DFT results

[r2SCAN meta-GGA] silver ruthenium oxide (Ag₃RuO₄) in P4₁22, tetragonal: electron mass (in the ab plane) = 2.8 m_e, electron mass (along c) = 1.0 m_e
[r2SCAN+rVV10] platinum gallium telluride (Pt₂GaTe₃) in P3̄m1, trigonal: states at Fermi level with spin-orbit coupling = 0.23 per eV per atom
[r2SCAN meta-GGA] BaInAl intermetallic in Pnma, orthorhombic: states at the Fermi level per eV per atom of its element (Ba 5d) = 0.12, states at the Fermi level per eV per atom of its element (In 5s) = 0.024, states at the Fermi level per eV per atom of its element (In 5p) = 0.11, states at the Fermi level per eV per atom of its element (Al 3p) = 0.11
[r2SCAN + spin-orbit coupling] iridium(III) sulfide in R3̄c, rhombohedral: valence spin splitting = 0.00 meV, valence spin splitting coefficient α = 0.00 eV Å, conduction spin splitting = 0.00 meV, conduction spin splitting coefficient α = 0.00 eV Å
[r2SCAN+rVV10] LaTeS in P4/nmm: plasma frequency = 5.31 eV, rms Fermi velocity = 12.1 ×10⁵ m/s, resistivity times mean free path = 22.7 ×10⁻¹⁶ Ω m², lowest plasma frequency = 1.28 eV, highest plasma frequency = 6.44 eV, resistivity times mean free path along best axis = 15.9 ×10⁻¹⁶ Ω m²
[r2SCAN+rVV10] cesium calcium erbium chloride (CsCaErCl₆) in P312, trigonal: electron density of states mass = 6.9 m_e, effective density of conduction states at 300 K = 4.5e+20 per cm³, distance to the next conduction band = 0.00 eV, hole mass = 8.1 m_e, hole density of states mass = 15 m_e, effective density of valence states at 300 K = 1.5e+21 per cm³
[r2SCAN meta-GGA] lithium rhenium oxide (Li₂ReO₃) in R3̄c, rhombohedral: nearest neighbours (Re–O) = 2.03 Å, nearest neighbours (Li–O) = 2.06 Å
[r2SCAN+U] lithium molybdate(IV) in C2/m, monoclinic: mean Bader charge (Li) = 0.90 e, mean Bader charge (Mo) = 2.25 e, mean Bader charge (O) = -1.35 e
[r2SCAN meta-GGA] BaCr2P2 in I4/mmm: quadrupole coupling size (Cr) = 9.92 MHz, highest NQR line (Cr) = 4.96 MHz, field gradient Vzz (P) = 1.98 ×10²¹ V/m², field gradient's asymmetry (P) = 0.00
[r2SCAN meta-GGA] lanthanum magnesium germanide (LaMg₂Ge₂) in P4/mmm, tetragonal: field gradient Vzz (La) = 3.77 ×10²¹ V/m², field gradient's asymmetry (La) = 0.00, quadrupole coupling size (La) = 18.8 MHz, highest NQR line (La) = 4.03 MHz, field gradient Vzz (Mg) = 0.44 ×10²¹ V/m², field gradient's asymmetry (Mg) = 0.45
[r2SCAN meta-GGA] manganese antimonide (Mn₅Sb) in Cmmm, orthorhombic: mean Bader charge (Mn) = 0.19 e, mean Bader charge (Sb) = -0.93 e
[r2SCAN meta-GGA] Sn2O(SO4) in P-421c: electron density of states mass = 5.0 m_e, effective density of conduction states at 300 K = 2.8e+20 per cm³, distance to the next conduction band = 0.00 eV, hole mass = 3.9 m_e, hole density of states mass = 4.3 m_e, effective density of valence states at 300 K = 2.2e+20 per cm³
[r2SCAN+U] CsNiO2 in C2/m: electron density of states mass = 6.0 m_e, effective density of conduction states at 300 K = 3.7e+20 per cm³, distance to the next conduction band of its spin = 0.01 eV, distance to the conduction bottom of the other spin = 0.36 eV, hole mass = 3.9 m_e, hole density of states mass = 6.5 m_e
[r2SCAN meta-GGA] ordered SrSn₀.₅Ge₀.₅ in P2₁/m, monoclinic: shear modulus = 26.6 GPa, Young's modulus = 65.0 GPa, Poisson ratio = 0.22, density = 4.78 g/cm³, hydrostatic bulk modulus = 38.8 GPa, universal anisotropy index = 0.20
[r2SCAN+rVV10] potassium copper tin chloride (K₂CuSnCl₅) in Cmc2₁, orthorhombic: field gradient Vzz (Cu) = 11.5 ×10²¹ V/m², field gradient's asymmetry (Cu) = 0.05, quadrupole coupling size (Cu) = 61.2 MHz, highest NQR line (Cu) = 30.6 MHz, field gradient Vzz (Sn) = -7.81 ×10²¹ V/m², field gradient's asymmetry (Sn) = 0.23
[r2SCAN meta-GGA] manganese palladium sulfide (Mn₂Pd₈S) in P4/mmm, tetragonal: nearest neighbours (Pd–S) = 2.45 Å, nearest neighbours (Mn–Pd) = 2.73 Å, nearest neighbours (Pd–Pd) = 2.77 Å
[r2SCAN+rVV10] Fr2U3S8 in C2/m: electrons per atom (filled shells, U 6d) = 2.5, electrons per atom (filled shells, U 5f) = 2.8, band centre from the valence band top (filled shells, U 5f) = -1.32 eV, electrons per atom (filled shells, S 3p) = 4.5, band centre from the valence band top (filled shells, S 3p) = -2.55 eV
[r2SCAN meta-GGA] W2N in P63/mmc: interband ε2 (0.5 eV) = 14, interband ε2 (0.75 eV) = 13, interband ε2 (1 eV) = 14, interband ε2 (1.25 eV) = 15, interband ε2 (1.5 eV) = 14, interband ε2 (2 eV) = 18
[r2SCAN+rVV10] LuTeAt in Pmmn, orthorhombic: electron mass within layers = 0.51 m_e, electron density of states mass = 1.4 m_e, effective density of conduction states at 300 K = 4.4e+19 per cm³, distance to the next conduction band = 0.00 eV, hole mass = 0.43 m_e, hole mass within layers = 0.30 m_e
[r2SCAN meta-GGA] Zr₂Co₂Au intermetallic in P4/mbm, tetragonal: states at the Fermi level per eV per atom of its element (Zr 4d) = 0.78, states at the Fermi level per eV per atom of its element (Co 3d) = 0.39, states at the Fermi level per eV per atom of its element (Au 5d) = 0.077
[r2SCAN+rVV10] wurtzite magnesium selenide: bulk over shear modulus = 3.03, longitudinal sound speed = 4.72 km/s, transverse sound speed = 2.26 km/s, mean sound speed = 2.54 km/s, Debye temperature = 255 K, minimum lattice thermal conductivity = 0.58 W/(m K)
[r2SCAN meta-GGA] MgPtCuZn in I-4m2: field gradient Vzz (Mg) = -0.59 ×10²¹ V/m², field gradient's asymmetry (Mg) = 0.00, quadrupole coupling size (Mg) = 2.82 MHz, highest NQR line (Mg) = 0.846 MHz, field gradient Vzz (Cu) = 3.84 ×10²¹ V/m², field gradient's asymmetry (Cu) = 0.00
[r2SCAN meta-GGA] SrAu₄Sn₆ intermetallic in I4̄2m, tetragonal: shear modulus = 17.4 GPa, Young's modulus = 47.9 GPa, Poisson ratio = 0.38, density = 9.21 g/cm³, hydrostatic bulk modulus = 66.9 GPa, universal anisotropy index = 0.59
[r2SCAN meta-GGA] lanthanum silver zinc fluoride (LaAgZnF₆) in P4₂nm, tetragonal: electron mass (in the ab plane) = 0.59 m_e, electron mass (along c) = 0.56 m_e